First-principles data

[r²SCAN] cubic NiSi2 (nickel disilicide) (Fm-3m, no. 225), O_i, in the lowest form on its migration path (remark: not checked against measurements): V_rel = 11.7 Å^3
[DD-r²SCAN] alpha-alumina (R-3c, no. 167), Ru_i, in its lowest form at each charge (remark: not checked against measurements): relaxation volume in charge state +1 with the Fermi level at the valence band maximum = 15.8 Å^3, relaxation volume in charge state +1 with the Fermi level at the conduction band minimum = 23.9 Å^3
[r²SCAN] rutile GeO2 (P42/mnm), interstitial N, in the lowest form on its migration path (remark: not checked against measurements): relaxation volume in charge state +1 with the Fermi level at the valence band maximum = 12.1 Å^3, relaxation volume in charge state +1 with the Fermi level at the conduction band minimum = 20.3 Å^3
[r²SCAN] cubic PtAl (P213, no. 198), off-center substitutional O at the Pt site: ΔV_rel, 216-site supercell = -0.1 Å^3, minimum interatomic distance between the defect atom and Al = 1.84 angstrom, off-centre displacement of the O defect atom from its site = 1.15 angstrom, net atomic charge of the O defect atom from Bader analysis = -1.75 e
[r²SCAN] Nb (Im-3m), interstitial P: ΔV_rel, 216-site supercell = 20.6 Å^3, minimum interatomic distance between the defect atom and Nb = 2.30 angstrom, net atomic charge of the P defect atom from Bader analysis = -1.64 e
[r²SCAN] B20 cobalt monosilicide (P213, no. 198), Hf_Co (remark: not checked against measurements): V_rel = 16.5 Å^3, biaxial strain coefficient of the formation energy, (001) plane, tensile strain positive = -313 meV/%, strain coefficient of the formation energy for uniaxial stress along [100], tension positive = -113 meV/%
[RPBE] WC-type tantalum nitride, Rh_Ta (remark: not checked against measurements): V_rel = 0.7 Å^3, biaxial strain coefficient of the formation energy, (001) plane, tensile strain positive = -49 meV/%, strain coefficient of the formation energy for uniaxial stress along [100], tension positive = -17 meV/%
[r²SCAN] fluorite calcium fluoride, (O_F–H_i) defect complex, in its lowest form at each charge (remark: not checked against measurements): relaxation volume in charge state 0 = 4.2 Å^3, biaxial strain coefficient of the formation energy, (001) plane, tensile strain positive, charge state q = 0 = -34 meV/%, rate of change of the formation energy with uniaxial-stress tensile strain along [110], q = 0, lowest value over orientations = -21 meV/%, dE_f/dε for uniaxial stress ∥ [110] (ε > 0 in tension, q = 0, max. over orientations) = 3 meV/%
[HSE06] diamond cubic Si (Fd-3m), interstitial C next to interstitial F, in its lowest form at each charge: relaxation volume in charge state -1 with the Fermi level at the valence band maximum = 13.8 Å^3, relaxation volume in charge state -1 with the Fermi level at the conduction band minimum = 16.6 Å^3, (dE_f/dε_∥)_min over orientations, (001) biaxial strain, tension positive, q = -1, EF = E_VBM = -193 meV/%, maximum dE_f/dε over defect orientations for biaxial tensile strain in the (001) plane, q = -1, EF at the VBM = 69 meV/%, strain sensitivity of the defect formation energy under [110] uniaxial tensile stress, signed minimum over orientations (q = -1, Fermi level at VBM) = -117 meV/%, formation energy change per unit tensile strain under [110] uniaxial stress, highest value over orientations, q = -1, EF at the valence band maximum = 70 meV/%
[RPBE] B2 nickel monoaluminide, V_Al (remark: not checked against measurements): V_rel = -5.6 Å^3, biaxial strain coefficient of the formation energy, (001) plane, tensile strain positive = 36 meV/%, strain coefficient of the formation energy for uniaxial stress along [100], tension positive = 11 meV/%
[DD-r²SCAN] β-gallium oxide, (C_O–C_O) defect complex, in its lowest form at each charge (remark: not checked against measurements): relaxation volume in charge state +1 with the Fermi level at the valence band maximum = 6.8 Å^3, relaxation volume in charge state +1 with the Fermi level at the conduction band minimum = 14.0 Å^3
[DD-r²SCAN] monoclinic hafnium oxide (P21/c, no. 14), (N_O–Si_Hf) defect complex, in its lowest form at each charge (remark: not checked against measurements): relaxation volume in charge state +2 with the Fermi level at the valence band maximum = 0.8 Å^3, relaxation volume in charge state +2 with the Fermi level at the conduction band minimum = 3.3 Å^3